* single gas-phase pair of neutral Zr and Nb atoms, lowest electronic state found, head-on collision, vs. center-of-mass energy: scalar-relativistic LDA (remark: not checked against measurements) distance of closest approach (at 1 eV) 1.642 Å, distance of closest approach (at 3 eV) 1.601 Å, distance of closest approach (at 10 eV) 1.502 Å, distance of closest approach (at 30 eV) 1.348 Å, distance of closest approach (at 100 eV) 1.125 Å, distance of closest approach (at 300 eV) 0.902 Å
* a regular O atom near the interface of amorphous Al2O3 on ZnO(11-20), 2.3 Å into the amorphous Al2O3 from interface 2, total charge +1, reaction: O-H → H on another O, sought towards the channel's middle: HSE06 + transition-state theory with a kT/h prefactor (remark: one path at one site in one model; an end point may not be fully relaxed; not checked against measurements) log10 of the zero-point-corrected forward rate per second (at 125 °C) 6.4, log10 of the zero-point-corrected forward rate per second (at 400 °C) 9.3, log10 of the zero-point-corrected reverse rate per second (at 125 °C) 5.3, log10 of the zero-point-corrected reverse rate per second (at 400 °C) 8.7
* InN [P63mc], Ge on N's site at the inversion domain boundary of the type IDB* on (10-10), charge -1: PBEsol on r2SCAN geometries (remark: not checked against measurements) segregation energy (on the site nearest the fault plane, negative if bound) 0.108 eV, segregation energy (on the lowest site near the fault, negative if bound) -0.005 eV
* monoclinic (P21/c) Hf0.5Zr0.5O2 with Ti on 6.25% of the cation sites, clamped to the polar phase's (001) plane at -3% biaxial strain, in its own lowest orientation, one quasi-random Hf15Zr15Ti2O64 cell: r2SCAN+rVV10 mean Born effective charge of Ti 5.20 e, mean Born effective charge of Hf 5.23 e, mean Born effective charge of Zr 5.30 e, mean Born effective charge of O -2.63 e